First-principles data

[SevenNet-l3i5 (machine-learned potential)] YPd7 in Fm-3m: bulk modulus = 155 GPa
[PET-MAD-S 1.6 (machine-learned potential)] CsBrF2 in R-3m (remark: without LO-TO splitting): highest zone-center phonon = 456 cm-1
[revTPSS] La2W4SiGe3C2 in I4mm, +1.6% axial strain along [110] at fixed cross-section: density of states within about 0.4 eV of the Fermi level = 0.454 states/eV per atom
[PBEsol] ZnIn2O4 in Cmcm: theoretical band gap = 0.7 eV